When cesium aluminum molybdate (P-3, trigonal) is calculated with DFT-r2SCAN, the density is 3.75 g/cm^3 and the E_coh is 5.64 eV per atom.